DFT (r2SCAN) run on Mo in #229, Clᵢ, HCl/H₂ atmosphere at 1 bar per gas, in the absence of compound formation (remark: not checked against measurements) finished: base-10 logarithm of the solid solubility of chlorine at 100 °C in atoms per matrix atom = -101.6, base-10 logarithm of the solid solubility of chlorine at 400 °C in atoms per matrix atom = -58.4, base-10 logarithm of the solid solubility of chlorine at 800 °C in atoms per matrix atom = -38.3
PBEsol on rescaled r²SCAN geometries run on OsAl in #221, Clᵢ, HCl/H₂ atmosphere at 1 bar per gas, in the absence of compound formation (remark: not checked against measurements) finished: base-10 logarithm of the solid solubility of chlorine at 100 °C in atoms per matrix atom = -94.4, base-10 logarithm of the solid solubility of chlorine at 400 °C in atoms per matrix atom = -54.7, base-10 logarithm of the solid solubility of chlorine at 800 °C in atoms per matrix atom = -36.2